| Crystal | Case | Method | Remark | E_rel of the parent bulk at equal strain (ref. unstrained bulk m-phase, P21/c) [meV per cation] |
|---|---|---|---|---|
| free-standing ZrO2 slab (parent phase: polar orthorhombic Pca21, orientation: (110), cation layers: 8) | biaxially strained by -3%, bare surfaces, polar axis [001] | r2SCAN+rVV10 | not checked against measurements | 117.8 |
| a free-standing (100) film of 6 cation layers cut from polar orthorhombic (Pca21) HfO2 | polar axis c, at +1.5% biaxial strain, bare | one-shot HSE06 on r2SCAN+rVV10 orbitals and geometries | not checked against measurements | 90.9 |
| free-standing Hf0.5Zr0.5O2 slab (parent phase: polar orthorhombic Pca21, orientation: (011), cation layers: 8) | polar axis c, Hf and Zr in alternate planes, at +1.5% biaxial strain, bare, faces named by its polarization as cut | r2SCAN on r2SCAN+rVV10 geometries | not checked against measurements | 65.7 |